* amorphous SiO2 with 4.1 F per nm², ligand transfer F* + Hhfac → hfac* + HF, which hands hfac to a top Si atom (originally bonded to 3 O and 1 F), 1.45 nm² cell: r2SCAN+rVV10 (remark: one patch of a glass that a learned potential made) length of the newly formed O-Si bond in the product 1.64 Å
* H-covered 4H-SiC(000-1) with bilayer steps, apart from the reacting sites, reaction H2O(g) → OH* + H* (dissociative adsorption; OH goes to the Si atom and H to the C atom) at an atom of a step's edge and the lower terrace's nearest (bare Si and bare C), lateral cell area of 2.62 nm²: r2SCAN+rVV10 O-Si bond length of the newly formed bond in the product 1.66 Å, H-C bond length of the newly formed bond in the product 1.10 Å
* Si(100)-(2×1) with two H per dimer, one on each dimer atom, reaction Si-H* + AcOH → Si-OAc* + H2 (AcOH = acetic acid), slab cell with a surface area of 1.18 nm²: r2SCAN+rVV10 length of the new O-Si bond in the product 1.71 Å